Computed values

crystal & space group & method & energy of mixing from Pb3SSe2 and Pb3STe2 in the C2/m structure [meV/atom] \\
\hline
monoclinic Pb₃STeSe & C2, #5 & r2SCAN & 10.99 \\